Calculated properties

Compound, Symmetry, Functional, Surface energy [J/m²]
La3HfO (211) surface, Pm-3m, r²SCAN+rVV10, 1.32